When a (0001)-oriented RuCo2 surface [No. 164] (18.7 Å thick) is calculated with vdW-DF-C09, the work function φ is 4.89 eV.
When a (001)-oriented α-Cr surface (9.8 Å thick) is calculated with r²SCAN (remark: doubtful), the work function φ is 3.70 eV. Experiment gives Cr (bcc, Im-3m) a work function of 4.6 eV.
When a (001)-oriented fcc Al surface (4.0 Å thick) is calculated with SCAN, the work function φ is 4.43 eV. When the (001) surface of Al (Fm-3m) is measured, the work function is 4.41 eV (fcc, (001) face).
We ran PBE on the (100) surface of FeCoN [Pmn21] (5.6 Å film) and found that its work function φ is 4.60 eV.
When a (001)-oriented slab of Pd (film thickness ~14 Å) is calculated with PBE, the work function φ is 5.11 eV.
When a (010)-oriented Nb5VN3 surface [No. 8] (4.6 Å thick) is calculated with PBE, the work function φ is 3.46 eV.
We ran PBEsol on a (001)-oriented Ti surface [No. 225] (16.2 Å thick) and found that its work function φ is 4.17 eV. Experiment gives Ti (P63/mmc) a work function of 4.16 eV (thermionic).
When a (0001)-oriented Cu2HfP2 surface [No. 164] (6.1 Å thick) is calculated with PBEsol (remark: doubtful), the work function φ is 4.26 eV.
We ran BLYP on a (11-20)-oriented WC-type NbN surface (8.8 Å thick) and found that its work function φ is 3.83 eV. When NbN (phase not stated) is measured, the work function is 3.92 eV.
We ran BLYP on the (100) surface of LaRu2Si2 [I4/mmm] (8.4 Å film) and found that its work function φ is 3.88 eV.
When a (11-20)-oriented GaAlSbAs surface [No. 160] (6.3 Å thick) is calculated with PBEsol, the work function φ is 4.98 eV.
We ran PBE on a (110)-oriented Heusler Co2MnSi surface [No. 225] (5.8 Å thick) and found that its work function φ is 4.57 eV.